Calculated properties

1. HfZr₂TiSi₈ (space group Cm): PET-MAD-S 1.6 (machine-learned potential) B0 126 GPa
2. TiPtPd₂Si₄ (space group Pm): PET-OMAD-S (machine-learned potential) B0 146 GPa